{"formula": "amorphous Si3N4 with 4.3 F and 4.3 NH per nm²", "case": "surface N atom (bonded to H and 2 Si, and to Al of the adsorbate; 0.8 Å below the adsorbate-free surface's top heavy atom) beside intact adsorbed AlMe2Cl, coverage 0.86 per nm²", "xc": "PBEsol ΔSCF on r²SCAN+rVV10 geometries", "remark": "its lab check passed, but had no case like this; one small patch, and a learned potential made the glass; the surface is metastable, as it has a lower form", "N 1s binding energy (referenced to the vacuum level of the adsorbate-free surface, calibrated to one measured line) [eV]": 403.73, "N 1s chemical shift referenced to the substrate's own N 1s line [eV]": 0.80}